DFT results

ordered Ge$_{1.5}$Si$_{1.5}$N$_4$ in P$\bar{6}$, hexagonal, biaxial ε$_∥$ = -1%, (0001) plane by LAK (remark: doubtful) -> hole effective mass (harmonic mean over directions) 1.500 mₑ